First-principles data

Crystal	Symmetry	Functional	Remark	Mixing enthalpy with respect to C2/m Sc4SbTe4 and C2/m Sc4SbS4 [meV per atom]
Sc4SbTeS3	Cm, no. 8	DFT (LDA)	doubtful: it includes the strain energy of another functional's geometry	3.811